First-principles data

Crystal  Symmetry  System  Functional  Remark  log₁₀ K_pair at 100 °C (dilute-limit equilibrium ratio of pair concentration to the product of isolated-solute concentrations, all per host atom)  log₁₀ K_pair at 400 °C (dilute-limit equilibrium ratio of pair concentration to the product of isolated-solute concentrations, all per host atom)
Cu  Fm-3m  Mo-F pair (Mo on Cu's site and F on Cu's site), 108-site supercell  PBEsol on rescaled r²SCAN geometries  not checked against measurements; only an order of magnitude, with no vibrational entropy  3.1  1.7
Al  Fm-3m  Cu-F pair (Cu on Al's site and F off-centre on a vacant Al site), 108-site supercell  RPBE on rescaled r²SCAN geometries  not checked against measurements; takes r2SCAN's k-mesh correction, which is too large for this functional; may include binding to the vacancy beside F; may not be converged with the k-mesh; only an order of magnitude, with no vibrational entropy  2.5  2.0